Simulation summary

[r2SCAN+rVV10] film of AlN(10-10) [P6_3mc] on MgTiO3(10-14) [R-3], fit 2: interfacial work of separation = 1.83 J m⁻², d_min (film–substrate) = 1.76 angstrom, interface dipole potential = 0.182 eV